DFT results

TiWRuCu (#99) / AM05 / density of electronic states g(E) within roughly 0.2 eV on either side of the Fermi level 0.691 states/eV per atom / Fermi velocity averaged over the Fermi surface 3.299 10⁵ m/s
TiNbO4 (#65), (010)-oriented surface, 10.1 Å film / RPBE / density of electronic states g(E) within roughly 0.2 eV on either side of the Fermi level 0.577 states/eV per atom
rock-salt InAs (Fm-3m), (001) surface, 16.9 Å film / PW91 / density of electronic states g(E) within roughly 0.2 eV on either side of the Fermi level 0.639 states/eV per atom
InC (P63/mmc), (0001) surface, 12.5 Å film / r2SCAN meta-GGA / density of electronic states g(E) within roughly 0.2 eV on either side of the Fermi level 0.339 states/eV per atom
CSi2 (#44) / BLYP / density of electronic states g(E) within roughly 0.2 eV on either side of the Fermi level 0.140 states/eV per atom
TiGe2 (#71), (010)-oriented surface, 7.0 Å film / DFT (PBEsol) / density of electronic states g(E) within roughly 0.2 eV on either side of the Fermi level 0.631 states/eV per atom
In2Te3 (#166), nanosheet, 2 layers / LDA (VWN)+SOC / density of electronic states g(E) within roughly 0.2 eV on either side of the Fermi level 0.367 states/eV per atom
Fe2Ni3, (100) surface slab, about 7 Å thick ({211} on the underlying cubic axes) / DFT (PBE) / density of electronic states g(E) within roughly 0.2 eV on either side of the Fermi level 1.028 states/eV per atom / electron spin polarization in an energy window around EF -67.65 % / largest single-site spin moment (m_max) 2.866 μB